At the r2SCAN-L level, Al$_3$AsInPSb$_2$ (Amm2) (lattice fixed to that of Al$_3$GaPAsSb$_2$) shows a calculated lowest direct bandgap of 0.866 eV. At the HSE level, AgBaP (P$\bar{6}$m2) (-4.5% strain along the [0001] axis, no transverse cell relaxation) shows an average distance from each atom to its closest neighbor of 2.844 Å, a minimum first-shell coordination distance d$_{min}$ of P of 2.579 Å and a longest P bond length in the first coordination shell of 2.579 Å.